When Ruddlesden–Popper Sr3Ti2O7 is calculated with GGA-PBE, the hole effective mass m_h* harmonically averaged over directions is 1.434 m_0.

When SnPbSSe [Pmc21] is calculated with LDA (remark: doubtful), the hole effective mass m_h* harmonically averaged over directions is 0.112 m_0.